Task: estimate the r2SCAN+rVV10 result for an N atom (in NH; bonded to H, and to 3 Al of the surface) of the adsorbed product of the step NH2* → NH* + H* (earlier: NH2 is adsorbed alone) on bare Al(111) (coverage 0.91 per nm²) (remark: the product may have lower forms).
Answer: bond length N-H 1.02 Å, bond length N-Al (to the surface) 1.93 Å and height above the adsorbate-free surface's top heavy atom 0.9 Å

Q: What does ωB97M-V/SMD//B3LYP-D4 give for the aqueous reaction CH3C(O)OOH + H16GeOSi9 (SMILES [OH][Ge]12[SiH2][SiH]3[SiH2][SiH]([SiH2][SiH]([SiH2]3)[SiH2]1)[SiH2]2) → CH3COOH + H16GeO2Si9 (SMILES [OH][Ge]12[O][SiH2][SiH]3[SiH2][SiH]([SiH2][SiH]([SiH2]3)[SiH2]1)[SiH2]2) (undissociated molecules at 1 mol/L in pure water, no explicit solvent) (remark: checked against only a few measurements)?
A: The Gibbs energy of reaction at 25 °C is -425.6 kJ/mol and the electronic energy of reaction is -431.5 kJ/mol.

Task: estimate the PBEsol on r2SCAN geometries result for bismuth diffusion via vacancies in AlTi2C (P63/mmc) (on Al's site, paired with a vacancy of Al) (remark: not checked against measurements; activation energies built on it missed their lab check).
Answer: migration barrier (within the (001) plane) 0.88 eV and top of the highest hop in which the guest moves (above the lowest guest-vacancy pair) 0.79 eV

Task: estimate the r2SCAN with HSE06 band edges + a hydrogenic model with r2SCAN's band mass result for Sc on Ba's site in tetragonal BaTiO3 (P4mm) (remark: the perfect host is probably unstable at 0 K; less sure for a partly filled d or f shell; the host's gap is unsure; this method missed its lab check).
Answer: transition level above valence band (+1/0) 3.31 eV and transition level below conduction band (+1/0) 0.00 eV

Task: estimate the RPBE result for isolated Sb(ads) at step B (triangular microfacet) of Pt(111) (remark: not checked against measurements; the program warned about an electronic state).
Answer: adsorption energy at the step's foot, from the free atom (negative if bound) -4.419 eV

Q: What does GGA-PBEsol give for the band of the Hf-O stretch of OH bonded to Hf and La (one mode per cell) at the reacting site after the step O-H* + O-HfCl3* → (O)2HfCl2* + HCl (earlier: HfCl4 binds at O-H and loses Cl as HCl) on hydroxylated hexagonal La2O3(0001) at a coverage of 10.0 OH per nm² (1.2 nm² cell) (remark: one of several forms of this termination; the product may have lower forms)?
A: The mean length of the stretching bonds is 2.114 Å.

Task: estimate the LC-ωPBE-D3(BJ)/SMD//B3LYP-D4 result for the aqueous cleavage of the Si-O bond of Si(OH)3-OSi(OH)2F (a cluster model of SiO2) by H3PO4 (3 further explicit waters, etchant at 1 mol/L, associative path) (remark: this method missed its lab check).
Answer: Gibbs energy barrier at 25 °C (largest rise from the reactants or any minimum reached first) 67.3 kJ/mol and log10 of the Eyring rate per bond in s⁻¹ (25 °C, 1 mol/L of etchant) 1.0

Task: estimate the PBEsol on HSE06 geometries result for O_C–Ge_C in C (Fd-3m) (charge -1, spin 1/2, about C1 symmetry, nucleus: C with 4 C at 1.53 to 1.55 Å, 2.32 Å from the atom with the most spin).
Answer: isotropic ¹³C hyperfine coupling a 21.8 MHz, axial ¹³C hyperfine coupling b (A∥ = a + 2b) 1.95 MHz and net spin on the atom (in its Voronoi cell) 0.019 electrons

Q: What does B3LYP-D4/C-PCM give for the first transition state in the aqueous cleavage of the Ge-O bond of GeH(SiH3)2-OH (a cluster model of SiGe) by HCl (3 further explicit waters, etchant at 1 mol/L, its parts already together, associative path; at this point: Ge-Cl forms and 2 H transfers)?
A: The Ge-O distance (bond to the leaving group) is 1.906 Å, the magnitude of the imaginary frequency is 430 cm-1, the Ge-Cl distance (forming bond) is 3.021 Å and the angle between the forming bond and the bond to the leaving group is 171 degrees.

Task: estimate the r²SCAN result for the bound Cl–vacancy pair, with the vacancy on the Co site, in CoSi (P213) (Cl next to 5 Si and 2 Co).
Answer: vibrational energy ħω of Cl in the fixed host (lowest of three modes) 25 meV, vibrational energy ħω of Cl in the fixed host (middle of three modes) 31 meV and vibrational energy ħω of Cl in the fixed host (highest of three modes) 40 meV

Task: estimate the HSE06 on r2SCAN geometries result for an In atom (bonded to 6 O at 2.07 to 2.30 Å) in amorphous ternary oxide containing indium and gallium in a mole ratio of 2 to 1 (defect-free, quenched sample 6) (remark: such values missed their lab check, which had only other elements; a learned potential made the glass).
Answer: quadrupole coupling C_Q of ¹¹⁵In -248 MHz

Q: What does r²SCAN give for an O atom (bonded to 3 In and 1 Ga; 2.72 Å from the defect) at an O vacancy holding two H (charge 0; as two H on metals; the missing O was bonded to 2 Ga and 1 Zn; nearest metals Ga at 1.6 Å, Ga at 2.1 Å, Zn at 2.1 Å, Ga at 3.2 Å and In at 3.5 Å) in amorphous In-Ga-Zn oxide (In:Ga:Zn = 10:1:1) (remark: not checked against measurements; a learned potential made the glass; includes a lasting rearrangement of the glass; with the core hole its sign may differ)?
A: The initial-state O 1s binding-energy shift (relative to its element's mean in the defect-free film) is 0.39 eV and the initial-state O 1s binding-energy shift (relative to the same atom without the defect) is 0.01 eV.

Q: What does RPBE//rev-vdW-DF2 give for C2H2(a) → 2 CH(a) over the Co/Si-terminated CoSi2(110) facet (remark: not checked against measurements)?
A: The reaction energy (each species adsorbed separately) is 0.19 eV.

Q: What does r²SCAN give for the recoil ejection of Br from the surface of initially adsorbate-free Cu(110) slab with Br added at an areal density of 5.6 nm⁻² (kick along the outward normal to the Br atom, which has 2 Br-Cu bonds to the surface and is outermost, 0.72 nm² cell at 0 K)?
A: The mean length of its Br-Cu bonds to the surface (before the kick) is 2.36 Å, the Bader charge of the kicked Br (before the kick) is -0.42 e and the mean Bader charge of the Cu bonded to it (before the kick) is 0.18 e.

Task: estimate the HSE06 on r2SCAN+rVV10 geometries result for perovskite BaTiO3 with 1 Mg for Ti and 2 La for Ba in 8 formula units (lowest arrangement found, stress-free, space group Cm) (remark: not checked against measurements).
Answer: theoretical band gap 3.72 eV

Q: What does GGA-PBEsol give for the band of the antisymmetric Hf-Cl stretch of Cl bonded to Hf (mixed with the motion of the slab's own bonds; one mode per cell) at the reacting site after the step HfCl3* → HfCl2* + Cl* (earlier: HfCl4 dissociates at its bond to Cl) on bare p(2x2) Si(100) slab with buckled Si–Si dimers (1.2 nm² cell) (remark: not checked against measurements; the product may have lower forms; less sure, as it couples to atoms that were held)?
A: The infrared intensity (per cell, field normal to the surface) is 5.4 km/mol.